When a neutral Ta monovacancy (V_Ta) in M'-YTaO4 in P2/c (24-atom cell, from the pure elements) is calculated with AM05 (remark: doubtful: it includes the strain energy of another functional's geometry), the E_f is 17.90 eV.
We ran DFT-PBE on a neutral In monovacancy (V_In) in rhombohedral CdInAlO4 in R3m (28-atom cell, from the pure elements) (remark: doubtful: it includes the strain energy of another functional's geometry) and found that its E_f is 8.04 eV.
When a neutral Ru monovacancy (V_Ru) in B2 RuAl in Pm-3m (32-atom cell, Ru-rich) is calculated with DFT (LDA) (remark: doubtful: it includes the strain energy of another functional's geometry), the E_f is 1.79 eV.
We ran DFT (LDA) on a neutral S interstitial in ZrTiS4 in P-3m1 (under +1% of biaxial strain in the (0001) plane, 24-atom cell, from the pure elements) (remark: doubtful: it includes the strain energy of another functional's geometry) and found that its E_f is 0.53 eV.
We ran TPSS on a neutral H interstitial defect (H_i) in A7 Sb (32-atom cell, from the pure elements) (remark: doubtful: it includes the strain energy of another functional's geometry) and found that its E_f is 1.20 eV.
We ran SevenNet-l3i5+D3(BJ) (machine-learned potential) on a neutral F interstitial in YSc4InN6 in C2 (36-atom cell, from the pure elements) and found that its E_f is -0.30 eV.
We ran DFT-PBEsol on a neutral Sc monovacancy (V_Sc) in trigonal ordered Sc0.25In0.25Al0.5N in P3m1 (32-atom cell, from the pure elements) (remark: doubtful: it includes the strain energy of another functional's geometry) and found that its E_f is 9.90 eV.
When a neutral Ge antisite on the Si site (Ge_Si) (site 1 of 2) in rhombohedral CaMgGe2Si2 in R3m (24-atom cell, from the pure elements) is calculated with PET-OMAD-S (machine-learned potential), the E_f is -0.12 eV.
When a neutral Ta antisite on the Hf site (Ta_Hf) in tetragonal HfTa2C3 in I4/mmm (30-atom cell, from the pure elements) is calculated with DFT-PBE (remark: doubtful: it includes the strain energy of another functional's geometry), the E_f is 0.75 eV.
When a neutral Sb monovacancy (V_Sb) in orthorhombic ordered Ga0.5Al0.5P0.5Sb0.5 in Pmm2 (32-atom cell, from the pure elements) is calculated with PET-OMat-S (machine-learned potential), the E_f is 1.89 eV.
When a neutral B monovacancy (V_B) (site 4 of 5) in monoclinic AlB5As6 in Pm (24-atom cell, from the pure elements) is calculated with DFT (r2SCAN) (remark: doubtful: it includes the strain energy of another functional's geometry), the E_f is 1.84 eV.
When a neutral S monovacancy (V_S) (site 2 of 2) in trigonal NaS in P31m (36-atom cell, S-rich) is calculated with MACE-MPA-0+D3(BJ) (machine-learned potential), the E_f is 0.99 eV.
We ran PBE+D3(BJ) on a neutral Se vacancy (site 2 of 3) in ZrSe3 in P21/m (32-atom cell, Zr-rich) and found that its E_f is -0.68 eV.
When a neutral Al monovacancy (V_Al) (site 2 of 2) in rhombohedral ordered Ga0.6Al0.4As in R3m (40-atom cell, from the pure elements) is calculated with DFT (r2SCAN) (remark: doubtful: it includes the strain energy of another functional's geometry), the E_f is 4.41 eV.
We ran r2SCAN+rVV10 on a neutral Ge monovacancy (V_Ge) (next to 4 Ge) in trigonal ordered Si0.5Ge0.5 in P3m1 (24-atom cell, Ge-rich) (remark: doubtful: it includes the strain energy of another functional's geometry) and found that its E_f is 3.03 eV.
We ran DFT-PBEsol on a neutral Al antisite on the Ru site (Al_Ru) in Heusler NbRu2Al (32-atom cell, from the pure elements) (remark: doubtful: it includes the strain energy of another functional's geometry) and found that its E_f is 1.34 eV.
When a neutral Sn vacancy in SnSi5 in P21/m (24-atom cell, Sn-rich) is calculated with PET-OMAD-S (machine-learned potential), the E_f is 2.89 eV.
We ran DFT-PBE on a neutral Ge monovacancy (V_Ge) in tetragonal RuPd2NiGe2 in P-4m2 (24-atom cell, from the pure elements) (remark: doubtful: it includes the strain energy of another functional's geometry) and found that its E_f is 2.01 eV.
We ran DFT-PBEsol on a neutral Ba monovacancy (V_Ba) in trigonal BaAuInAs2 in P3m1 (30-atom cell, from the pure elements) and found that its E_f is 3.02 eV.
When a neutral W-on-Nb antisite in NbWSe4 in Pmmn (24-atom cell, from the pure elements) is calculated with r2SCAN+rVV10 (remark: doubtful: it includes the strain energy of another functional's geometry), the E_f is 1.04 eV.
We ran DFT-PBE on a neutral N vacancy (site 2 of 2) in beta-Si3N4 in P63/m (28-atom cell, Si-rich) and found that its E_f is 3.39 eV.
When the neutral Bi self-interstitial (Bi_i) in Laves phase CsBi2 in Fd-3m (24-atom cell, Cs-rich) is calculated with DFT-PBEsol (remark: doubtful), the E_f is 2.92 eV.
When the neutral In self-interstitial (In_i) in InP (32-atom cell, P-rich) is calculated with DFT (r2SCAN), the E_f is 4.97 eV.
When a neutral Mo monovacancy (V_Mo) in orthorhombic WMo2Si6 in C222 (36-atom cell, from the pure elements) is calculated with rev-vdW-DF2 (remark: doubtful: it includes the strain energy of another functional's geometry), the E_f is 2.56 eV.